Computed values

| crystal | symmetry | case | method | remark | result |
|---|---|---|---|---|---|
| 4H-SiC | P63mc | Sc on Si's site, 4H polytype, charge 0, spin 1/2, on the quasi-cubic site of Si, about Cs symmetry, nucleus: Si with 4 C at 1.86 to 1.89 Å, 4.5 Å from the atom with the most spin, mean of 2 alike | r²SCAN on HSE06 geometries | - | atomic spin population (Voronoi partitioning) 0.009 electrons |
| HfO2 | Pca21 | point defect Ta_Hf, charge -2, spin 1/2, about C1 symmetry, nucleus: Hf with 7 O at 2.04 to 2.24 Å, 3.38 Å from the atom with the most spin | HSE06 | this charge is never the stable one; the electron may be partly the host's own | atomic spin population (Voronoi partitioning) 0.009 electrons; PAW-sphere s spin population of the atom 0.001 electrons; d-projected spin magnetization within the atom's PAW sphere 0.008 electrons |
| Si | - | Sn_Si-Cu_i pair, charge 0, spin 1/2, about C2v symmetry, nucleus: Si with 3 Si at 2.34 to 2.37 Å, 1 Cu at 2.44 Å and 1 Sn at 2.59 Å, 2.44 Å from the atom with the most spin, mean of 2 alike | HSE06 | probably depends on the cell's size | atomic spin population (Voronoi partitioning) 0.013 electrons; PAW-sphere s spin population of the atom 0.003 electrons; atomic p spin population ρp (PAW sphere) -0.001 electrons; d-projected spin magnetization within the atom's PAW sphere 0.003 electrons |
| monoclinic ZrO2 | - | point defect Sr_Zr, charge -1, spin 1/2, about C1 symmetry, nucleus: Sr with 7 O at 2.29 to 2.49 Å, part of the defect, 2.38 Å from the atom with the most spin | DD-PBE0 on HSE06 geometries | this charge is never the stable one | atomic spin population (Voronoi partitioning) 0.017 electrons |